Computed values

With r2SCAN, with independent particles, we obtain for WRe3Ru2B9 (space group P63mc) a film k at 248 nm of 2.21 and a film refractive index at 248 nm of 2.91.
With r2SCAN+D4, with independent particles, we obtain for GeSb$_4$Se$_4$ (space group P-3m1) a film k at 248 nm of 2.45 and a film refractive index at 248 nm of 1.02.
Calculations on BiLaSr$_4$Te$_4$ (space group I4/m) with r2SCAN with the gap of HSE06, with independent particles yield a film k at 248 nm of 1.38 and a film refractive index at 248 nm of 2.60.
Calculations on Cu$_3$CaO$_4$ (space group Pm-3n) with r2SCAN+U with the gap of HSE06, with independent particles yield a film k at 248 nm of 0.74 and a film refractive index at 248 nm of 2.21.
Calculations on La$_2$SrSe$_4$ (space group I-42d) with r2SCAN with the gap of HSE06, with independent particles yield a film k at 248 nm of 1.61 and a film refractive index at 248 nm of 2.84.
Calculations on TlSbO$_2$ (space group P2/c) with r2SCAN with the gap of HSE06, with independent particles yield a film k at 248 nm of 1.58 and a film refractive index at 248 nm of 2.59.